an O vacancy with 2 N in place of 2 O beside it near the interface of amorphous HfO2 on amorphous InGaZn4O7, 0.2 Å into the amorphous HfO2 from interface 1
functional: HISS
remark: one site in one model; the glass itself may hold the carrier; involves a charge at which two N have bonded as N2 or its anion; the defect moves or rebonds away from this site; its depth differs with its charge; the same calculation in HSE06 missed its lab check
Fermi level above the amorphous InGaZn₄O₇ VBM at which charge states +6 and +5 have equal formation energy: 2.94 eV
Fermi level above the amorphous InGaZn₄O₇ VBM at which charge states +5 and 0 have equal formation energy: 3.12 eV

carbon interstitial close to the amorphous Al₂O₃/amorphous InGaZn₄O₇ interface, in amorphous Al₂O₃, 2.0 Å from interface 2, coordinated by 1 Al and 2 O in charge state +2 and by 2 Al and 1 O in charge state 0
functional: hybrid DFT (HSE06)
remark: one site in one model; one charge is only metastable; not converged with the cell's size; this method missed its lab check
Fermi level above the amorphous InGaZn₄O₇ VBM at which charge states +1 and 0 have equal formation energy: 2.62 eV
CTL (+1/0) depth below the a-InGaZn₄O₇ CBM: -0.15 eV
Fermi level above the amorphous Al₂O₃ VBM at which charge states +1 and 0 have equal formation energy: 2.61 eV
CTL (+1/0) depth below the a-Al₂O₃ CBM: 2.83 eV